crystal & symmetry & case & functional & remark & result \\
\hline
zinc-blende GaAs & F-43m & Ga on As's site next to O on As's site, in its lowest form at each charge & DD-r2SCAN & - & relaxation volume (charge -1, Fermi level at the valence band top) -11.7 Å³; relaxation volume (charge -1, Fermi level at the conduction band bottom) -29.9 Å³; slope of the formation energy with tensile biaxial strain in the (001) plane (charge -1, Fermi level at the valence band top, minimum over orientations) 47 meV/%; slope of the formation energy with tensile biaxial strain in the (001) plane (charge -1, Fermi level at the valence band top, maximum over orientations) 95 meV/%; slope of the formation energy with tensile strain under uniaxial stress along [110] (charge -1, Fermi level at the valence band top, minimum over orientations) -15 meV/%; slope of the formation energy with tensile strain under uniaxial stress along [110] (charge -1, Fermi level at the valence band top, maximum over orientations) 65 meV/% \\
cubic Y2O3 & Ia-3 & Si on Y's site next to interstitial O, in its lowest form at each charge & DFT-r2SCAN & the pair may not be bound; not checked against measurements & relaxation volume (charge -3, Fermi level at the valence band top) 10.0 Å³; relaxation volume (charge -3, Fermi level at the conduction band bottom) -3.1 Å³; slope of the formation energy with tensile biaxial strain in the (001) plane (charge -3, Fermi level at the valence band top, minimum over orientations) -159 meV/%; slope of the formation energy with tensile biaxial strain in the (001) plane (charge -3, Fermi level at the valence band top, maximum over orientations) -53 meV/%; slope of the formation energy with tensile strain under uniaxial stress along [110] (charge -3, Fermi level at the valence band top, minimum over orientations) -113 meV/%; slope of the formation energy with tensile strain under uniaxial stress along [110] (charge -3, Fermi level at the valence band top, maximum over orientations) 31 meV/% \\
α-quartz SiO$_2$ & - & Ge-Mg pair (GeSi–MgSi), most stable configuration of each charge state & DD-r2SCAN & depends on the cell's size; not checked against measurements & relaxation volume (charge 0) 23.7 Å³; slope of the formation energy with tensile biaxial strain in the (001) plane (charge 0) -152 meV/%; slope of the formation energy with tensile strain under uniaxial stress along [100] (charge 0, minimum over orientations) -121 meV/%; slope of the formation energy with tensile strain under uniaxial stress along [100] (charge 0, maximum over orientations) 10 meV/% \\
sapphire (Al$_2$O$_3$) & - & Ga-vacancy pair (GaAl–VO), most stable configuration of each charge state & DFT-r2SCAN & not checked against measurements & relaxation volume (charge 0) 1.3 Å³; slope of the formation energy with tensile biaxial strain in the (001) plane (charge 0) -23 meV/%; slope of the formation energy with tensile strain under uniaxial stress along [100] (charge 0, minimum over orientations) -53 meV/%; slope of the formation energy with tensile strain under uniaxial stress along [100] (charge 0, maximum over orientations) 32 meV/% \\
zircon (ZrSiO$_4$) & - & Al-vacancy pair (AlSi–VO), most stable configuration of each charge state & DFT-r2SCAN & not checked against measurements & relaxation volume (charge +1, Fermi level at the valence band top) 3.3 Å³; relaxation volume (charge +1, Fermi level at the conduction band bottom) 7.7 Å³; slope of the formation energy with tensile biaxial strain in the (001) plane (charge +1, Fermi level at the valence band top) -46 meV/%; slope of the formation energy with tensile strain under uniaxial stress along [100] (charge +1, Fermi level at the valence band top, minimum over orientations) -89 meV/%; slope of the formation energy with tensile strain under uniaxial stress along [100] (charge +1, Fermi level at the valence band top, maximum over orientations) 45 meV/% \\
monoclinic HfO2 & P21/c & Ba on Hf's site next to Nb on Hf's site, in its lowest form at each charge & DFT-HSE06 & not checked against measurements & relaxation volume (charge -2, Fermi level at the valence band top) 17.2 Å³; relaxation volume (charge -2, Fermi level at the conduction band bottom) 17.1 Å³ \\
zincblende SiC & - & N-vacancy pair (NC–VSi), most stable configuration of each charge state & DD-r2SCAN & the spin is unsure; not checked against measurements & relaxation volume (charge 0) 0.7 Å³; slope of the formation energy with tensile biaxial strain in the (001) plane (charge 0, minimum over orientations) -27 meV/%; slope of the formation energy with tensile biaxial strain in the (001) plane (charge 0, maximum over orientations) -7 meV/%; slope of the formation energy with tensile strain under uniaxial stress along [110] (charge 0, minimum over orientations) -37 meV/%; slope of the formation energy with tensile strain under uniaxial stress along [110] (charge 0, maximum over orientations) 28 meV/% \\
Ta$_4$N$_5$ (tantalum nitride) & I4/m & fluorine trapped by the tantalum vacancy, F coordinated by 2 Ta and 3 N & DFT-r2SCAN & rough, from a coarse k-mesh & relaxation volume 5.5 Å³ \\
OsAl intermetallic & Pm$\bar{3}$m & P interstitial defect ($\mathrm{P_{i}}$), energetically preferred site, P with 2 Al and 4 Os neighbors & DFT-r2SCAN & rough, from a coarse k-mesh & relaxation volume 20.4 Å³ \\
HfZrO$_4$ (hafnium zirconium oxide) & Pc & Si-Ta pair (SiHf–TaHf), chemically ordered alloy, most stable configuration at every charge state & DFT-HSE06 & not checked against measurements & relaxation volume (charge -1, Fermi level at the valence band top) 2.3 Å³; relaxation volume (charge -1, Fermi level at the conduction band bottom) 0.5 Å³; slope of the formation energy with tensile biaxial strain in the (001) plane (charge -1, Fermi level at the valence band top) -147 meV/%; slope of the formation energy with tensile strain under uniaxial stress along [100] (charge -1, Fermi level at the valence band top) -58 meV/% \\
HfSiO4 & I41/amd & interstitial Ni, in the lowest form on its migration path & DFT-r2SCAN & not checked against measurements & relaxation volume (charge 0) 6.8 Å³ \\
cuprite Cu$_2$O & - & vacancy-H pair ($\mathrm{Vac_{O}}$–$\mathrm{H_{i}}$), most stable configuration of each charge state & DD-r2SCAN & not checked against measurements & relaxation volume (charge -1, Fermi level at the valence band top) -16.9 Å³; relaxation volume (charge -1, Fermi level at the conduction band bottom) -20.2 Å³; slope of the formation energy with tensile biaxial strain in the (001) plane (charge -1, Fermi level at the valence band top, minimum over orientations) 20 meV/%; slope of the formation energy with tensile biaxial strain in the (001) plane (charge -1, Fermi level at the valence band top, maximum over orientations) 60 meV/%; slope of the formation energy with tensile strain under uniaxial stress along [110] (charge -1, Fermi level at the valence band top, minimum over orientations) 4 meV/%; slope of the formation energy with tensile strain under uniaxial stress along [110] (charge -1, Fermi level at the valence band top, maximum over orientations) 29 meV/% \\
B4 ZnO & - & Ag-vacancy pair (AgZn–VO), most stable configuration of each charge state & DFT-HSE06 & not checked against measurements & relaxation volume (charge -1, Fermi level at the valence band top) -3.1 Å³; relaxation volume (charge -1, Fermi level at the conduction band bottom) -5.7 Å³; slope of the formation energy with tensile biaxial strain in the (001) plane (charge -1, Fermi level at the valence band top) 54 meV/%; slope of the formation energy with tensile strain under uniaxial stress along [100] (charge -1, Fermi level at the valence band top, minimum over orientations) 14 meV/%; slope of the formation energy with tensile strain under uniaxial stress along [100] (charge -1, Fermi level at the valence band top, maximum over orientations) 16 meV/% \\
wurtzite AlN & P63mc & Be on Al's site next to C on N's site, in its lowest form at each charge & DD-r2SCAN & not checked against measurements & relaxation volume (charge 0) 1.1 Å³; slope of the formation energy with tensile biaxial strain in the (001) plane (charge 0) -30 meV/%; slope of the formation energy with tensile strain under uniaxial stress along [100] (charge 0) -11 meV/% \\
zinc-blende GaP & F-43m & Pd on Ga's site, in its lowest form at each charge & DFT-HSE06 & not checked against measurements & relaxation volume (charge -2, Fermi level at the valence band top) -0.5 Å³; relaxation volume (charge -2, Fermi level at the conduction band bottom) 5.9 Å³; slope of the formation energy with tensile biaxial strain in the (001) plane (charge -2, Fermi level at the valence band top) 3 meV/%; slope of the formation energy with tensile strain under uniaxial stress along [110] (charge -2, Fermi level at the valence band top, minimum over orientations) -23 meV/%; slope of the formation energy with tensile strain under uniaxial stress along [110] (charge -2, Fermi level at the valence band top, maximum over orientations) 26 meV/% \\
zincblende ZnTe & - & N-for-Te substitution (NTe), most stable configuration of each charge state & DD-r2SCAN & not checked against measurements & relaxation volume (charge -1, Fermi level at the valence band top) -48.5 Å³; relaxation volume (charge -1, Fermi level at the conduction band bottom) -65.4 Å³; slope of the formation energy with tensile biaxial strain in the (001) plane (charge -1, Fermi level at the valence band top) 141 meV/%; slope of the formation energy with tensile strain under uniaxial stress along [110] (charge -1, Fermi level at the valence band top) 70 meV/% \\
m-ZrO$_2$ & - & La-Ta pair (LaZr–TaZr), most stable configuration of each charge state & DFT-HSE06 & not checked against measurements & relaxation volume (charge -1, Fermi level at the valence band top) 10.6 Å³; relaxation volume (charge -1, Fermi level at the conduction band bottom) 11.2 Å³ \\
cubic BAs & F-43m & Si on B's site next to Si on B's site, in its lowest form at each charge & DD-r2SCAN & not checked against measurements & relaxation volume (charge 0) 25.9 Å³; slope of the formation energy with tensile biaxial strain in the (001) plane (charge 0, minimum over orientations) -401 meV/%; slope of the formation energy with tensile biaxial strain in the (001) plane (charge 0, maximum over orientations) -281 meV/%; slope of the formation energy with tensile strain under uniaxial stress along [110] (charge 0, minimum over orientations) -198 meV/%; slope of the formation energy with tensile strain under uniaxial stress along [110] (charge 0, maximum over orientations) -78 meV/% \\
hexagonal GaN & - & Zn-F pair ($\mathrm{Zn_{Ga}}$–$\mathrm{F_{i}}$), most stable configuration of each charge state & DFT-r2SCAN & the pair may not be bound; not checked against measurements & relaxation volume (charge -2, Fermi level at the valence band top) 10.6 Å³; relaxation volume (charge -2, Fermi level at the conduction band bottom) -0.8 Å³; slope of the formation energy with tensile biaxial strain in the (001) plane (charge -2, Fermi level at the valence band top) -151 meV/%; slope of the formation energy with tensile strain under uniaxial stress along [100] (charge -2, Fermi level at the valence band top, minimum over orientations) -59 meV/%; slope of the formation energy with tensile strain under uniaxial stress along [100] (charge -2, Fermi level at the valence band top, maximum over orientations) -47 meV/% \\
diamond cubic Si & - & Ga-Fe pair ($\mathrm{Ga_{Si}}$–$\mathrm{Fe_{i}}$), most stable configuration of each charge state & DD-r2SCAN & - & relaxation volume (charge +1, Fermi level at the valence band top) 8.4 Å³; relaxation volume (charge +1, Fermi level at the conduction band bottom) 5.7 Å³; slope of the formation energy with tensile biaxial strain in the (001) plane (charge +1, Fermi level at the valence band top, minimum over orientations) -67 meV/%; slope of the formation energy with tensile biaxial strain in the (001) plane (charge +1, Fermi level at the valence band top, maximum over orientations) -63 meV/%; slope of the formation energy with tensile strain under uniaxial stress along [110] (charge +1, Fermi level at the valence band top, minimum over orientations) -42 meV/%; slope of the formation energy with tensile strain under uniaxial stress along [110] (charge +1, Fermi level at the valence band top, maximum over orientations) -17 meV/% \\
zincblende CdTe & - & cadmium–tellurium divacancy (VCd–VTe), most stable configuration of each charge state & DD-r2SCAN & not checked against measurements & relaxation volume (charge +2, Fermi level at the valence band top) 25.6 Å³; relaxation volume (charge +2, Fermi level at the conduction band bottom) 52.5 Å³; slope of the formation energy with tensile biaxial strain in the (001) plane (charge +2, Fermi level at the valence band top, minimum over orientations) -72 meV/%; slope of the formation energy with tensile biaxial strain in the (001) plane (charge +2, Fermi level at the valence band top, maximum over orientations) 12 meV/%; slope of the formation energy with tensile strain under uniaxial stress along [110] (charge +2, Fermi level at the valence band top, minimum over orientations) -44 meV/%; slope of the formation energy with tensile strain under uniaxial stress along [110] (charge +2, Fermi level at the valence band top, maximum over orientations) 21 meV/% \\
zinc-blende AlAs & F-43m & Ge on Al's site next to a vacancy of Al, in the lowest form on its migration path & DFT-r2SCAN & not checked against measurements & relaxation volume (charge -2, Fermi level at the valence band top) -10.9 Å³; relaxation volume (charge -2, Fermi level at the conduction band bottom) -4.6 Å³ \\
TiAl3 & I4/mmm & S migration by the interstitial mechanism, at the highest saddle for diffusion in three dimensions, S next to 4 Al and 1 Ti, host Al displaced off the lattice sites & DFT-r2SCAN & rough, from a coarse k-mesh & relaxation volume 21.2 Å³ \\
fluorite CaF$_2$ & - & La-O pair (LaCa–OF), most stable configuration of each charge state & DD-r2SCAN & not checked against measurements & relaxation volume (charge 0) 11.0 Å³; slope of the formation energy with tensile biaxial strain in the (001) plane (charge 0) -93 meV/%; slope of the formation energy with tensile strain under uniaxial stress along [110] (charge 0) -26 meV/% \\